Q: What does LDA give for CsRbPdCuCl6 (space group I-4m2)?
A: The mean density of states in a window of roughly ±0.4 eV centred on EF is 0.249 states/eV per atom.

Q: What does HSE06 give for Ti2GeN (space group P63/mmc) (remark: without LO-TO splitting)?
A: The highest optical phonon frequency at Γ is 601 1/cm.

Q: What does r2SCAN+D3(BJ) give for Zn3MgSe2Te2 (space group P3m1) ((0001) biaxial strain, ε = -3.6%)?
A: The V/N is 25.0 Å³/atom.

Q: What does vdW-DF2 give for Cu2AgZn (space group P4mm)?
A: The V/N is 15.7 Å³/atom.

Q: What does r2SCAN give for MgBePb2As4 (magnesium beryllium lead arsenide) (space group I-4) (remark: without LO-TO splitting)?
A: The highest optical phonon frequency at Γ is 486 1/cm.

Q: What does r2SCAN give for the Ir-Zn-Ga compound Ir3ZnGa2 (space group P4/mmm)?
A: The a is 3.013 Å, the unit cell dimension c is 9.045 Å, the crystallographic density Dx is 15.80 g cm⁻³ and the average nearest-neighbor distance is 2.590 Å.

Task: estimate the PET-OMAD-S (machine-learned potential) result for CuHg2GaS4 (copper mercury gallium sulfide) (space group I-4).
Answer: Hill shear modulus 21.96 GPa, isotropic Young's modulus in the Voigt–Reuss–Hill (VRH) scheme 59.58 GPa, elastic stiffness coefficient c11 87.46 GPa, elastic stiffness coefficient c12 61.97 GPa, elastic stiffness coefficient c13 60.70 GPa and elastic stiffness coefficient c33 82.46 GPa

Q: What does r2SCAN give for NiAs-type NbS (space group P63/mmc) (ε_[1-100] = -2%, uniaxial) (remark: without LO-TO splitting)?
A: The highest optical phonon frequency at Γ is 381 1/cm.